Computed values

hexagonal lanthanum oxide [P$\bar{3}$m1], point defect $\mathrm{P_{i}}$
functional: hybrid DFT (HSE06)
remark: the guest may have taken a host atom's site; this charge state isn't settled
distance from the P atom to its nearest neighbour, La (charge -3): 2.74 Å